Calculations on a neutral vanadium-on-gallium antisite defect (site 2 of 2) in V12Ga3Sn [Pmmm] (32 atoms per supercell, pure elements as reference) with r2SCAN meta-GGA yield a defect formation energy of 0.51 eV.